Calculated properties

When hexagonal Be3WN4 (P63mc, No. 186) is calculated with r2SCAN, the shear modulus G is 117 GPa and the tensile modulus is 293 GPa.